DFT results

At the r²SCAN level, orthorhombic ordered Ba0.5Sr1.5CoPdN [No. 69] (ε_biax = +1% in the (010) plane, all other strains zero) (remark: without LO-TO splitting) shows a highest phonon wavenumber at q = 0 (without LO–TO splitting) of 787 1/cm.